2H-GaP / vdW-DF-C09 / elastic Debye temperature 419.3 K; vs expt.: GaP (cubic, F-43m): Debye temperature = 445 K (300 K)
Hf₂TaC₃ (I4/mmm, #139) / PET-MAD-S 1.6 (machine-learned potential) (remark: without LO-TO splitting) / highest zone-center phonon 620 cm⁻¹
Na₄SSe (P4/mmm, #123), biaxial ε_∥ = +1%, (001) plane / DFT-PBEsol / lowest optical phonon at the zone centre (negative if imaginary) 113.5 cm⁻¹
Co₂GeSi (P2₁, #4) / DFT-r2SCAN / volume 11.3 Å³ per atom